Calculated properties

AlB2-type ScB2, (11-20) surface plane, 6.3 Å thick film | PET-OMAD-S (machine-learned potential) | surface energy γ 3.11 J/m^2
IrCoSi2 (space group P21), (001) surface, 13.7 Å film | PET-OMat-S (machine-learned potential) | surface energy γ 1.40 J/m^2
Ag3Zn (space group C2/m), (010) surface, 7.1 Å film | PET-OMat-S (machine-learned potential) | surface energy γ 0.89 J/m^2
monoclinic CoPtGeSi (space group P21), (100) surface plane, 4.8 Å thick film | optB86b-vdW (remark: doubtful: it includes the strain energy of another functional's geometry) | surface energy γ 1.04 J/m^2
monoclinic intermetallic Fe5Ni2 (space group C2/m), (100) surface plane, 12.2 Å thick film | PBE (remark: doubtful: it includes the strain energy of another functional's geometry) | surface energy γ 2.60 J/m^2
trigonal magnesium cadmium zinc sulfide MgCd2ZnS4 (space group P3m1), (11-20) surface plane, 10.0 Å thick film | PBEsol | surface energy γ 0.42 J/m^2
tetragonal SrTiO3, (100) surface plane, 5.6 Å thick film | MACE-MPA-0 (machine-learned potential) | surface energy γ 0.79 J/m^2
Ag2CuSb (space group Pmn21), (010) surface, 10.3 Å film | PET-OMat-S (machine-learned potential) | surface energy γ 0.32 J/m^2